First-principles data

PBE gives hexagonal ZnS (from an initial WZ structure) (remark: doubtful: it includes the strain energy of another functional's geometry) an E − E(P63mc, form 1) of 1.26 meV/atom.
GFN1-xTB (tight binding) gives 6H-SiC (space group P6_3mc) (P63mc (form 2) before relaxation) an E − E(P63mc, form 1) of 3.53 meV/atom.